| Formula | Space group | Case | Method | Result |
|---|---|---|---|---|
| MoP | No. 187 | C hopping between interstitial positions, highest-energy transition state of 3D migration, C with 1 P and 1 Mo neighbors, host P off-site | r²SCAN | lower local-mode energy ħω_⊥ of carbon transverse to the path (frozen host) 30 meV; ħω of C (stiffer of two modes perpendicular to the path, fixed host) 141 meV |
| α-cristobalite SiO2(101) surface with 4.9 single silanol groups per nm² | - | band of the bend of OH bonded to Si (mixed with the Si-O stretch of OH bonded to Si; motion of the slab's own bonds; one mode per cell) at the reacting site before the step O-H* + Hf(MeCp)2Me(OMe) → O-Hf(MeCp)Me(OMe)* + MeCpH, 1.6 nm² per periodic cell | r²SCAN+rVV10 | share of the assigned vibration in the band 61 % |